Simulation summary

Cl-terminated Si(100)-(2×1) (one Cl per dimer atom), recoil ejection of SiCl from the surface, kick along the outward normal to the group SiCl as a whole, which has 3 Si-Si bonds to the surface and whose Si lies 1.94 Å below the highest atom, 1.18 nm² cell at 0 K; DFT-r2SCAN (remark: Bader's method divides the host's own bonds unreliably); net Bader charge of the kicked silicon atom prior to recoil 0.67 e; mean Bader charge on the bonded Si neighbors before the kick 0.28 e
Si0.5Ge0.5(100)-(2×1), with one Cl on each dimer atom, recoil ejection of SiCl from the surface, kick along the outward normal to the group SiCl as a whole, which has 1 Si-Si and 2 Si-Ge bonds to the surface and whose Si lies 2.05 Å below the highest atom, 1.22 nm² cell at 0 K; DFT-r2SCAN (remark: Bader's method divides the host's own bonds unreliably); net Bader charge of the kicked silicon atom prior to recoil 0.90 e; mean Bader charge on the bonded Ge neighbors before the kick 0.10 e; mean Bader charge on the bonded Si neighbors before the kick 0.09 e